First-principles data

orthorhombic Hf3CSb (100) (space group Cmcm)
functional: BEEF-vdW, on RPBE's structures
adsorption energy of OH by BEEF-vdW: -2.71 eV

monoclinic Pd13Ga5 (space group C2/m)
functional: r²SCAN
shear modulus: 53 GPa
Young's modulus: 145 GPa

monoclinic Po2TeSe6 (space group C2/m)
functional: r2SCAN+D4
bulk modulus: 27 GPa

orthorhombic NbPt2Cu (001) (space group Pmmn)
functional: the study of adsorption in HSE06+D4 (starting from r2SCAN's structures)
adsorption energy of CO by HSE06+D4: -1.67 eV

CeNi4Zn (space group P-6m2)
functional: r²SCAN
remark: the magnetic order is undecided
largest atomic moment: 0.43 μB
magnetisation: 0.02 T
size of the spin polarisation at Fermi level: 30 %
lead of parallel spins over the best other order: 4 meV per magnetic atom

Cu2ZnSiSe4 (space group Pmn21)
functional: HSEsol
magnetic moment: 0.00 μB/atom

trigonal Fe2Co3Si (space group P-3m1)
functional: r²SCAN
volume: 11.1 Å³/atom

monoclinic KNaCdO2 (space group C2/m)
functional: HSE
calculated least direct gap: 2.51 eV
calculated band gap with spin-orbit coupling: 2.51 eV

rhombohedral Ta5Ga2C3 (01-12) (space group R-3m)
functional: r²SCAN
adsorption energy of O by r2SCAN: -1.731 eV

cubic CrCoGa2 (211) (space group Fm-3m)
functional: r²SCAN
surface energy: 1.43 J/m2

delafossite-type CuNbN2
functional: r²SCAN
magnetic moment: 0.00 μB/atom

monoclinic Mg16Hf7ZrO32 (001) (space group C2/m)
functional: r²SCAN
surface energy: 0.83 J/m2